Calculated properties

Formula; Case; Method; Remark; Infrared band strength per cell, summed over the two in-plane axes [km/mol]
α-cristobalite SiO2(101) with a single-silanol density of 4.9 nm⁻²; "band of the O-H stretch of weakly hydrogen-bonded OH bonded to Si (the lower in wavenumber of 2 such; one mode per cell) at the reacting site after the step Sn-O-H* + HfCl4 → Sn-O-HfCl3* + HCl (earlier: SnCl4 binds at O-H and loses Cl as HCl, then H2O replaces the grafted group's Cl with OH, releasing HCl (three times)), 1.6 nm² cell"; PBEsol; "not checked against measurements; the product may have lower forms; rough, from few k-points"; 500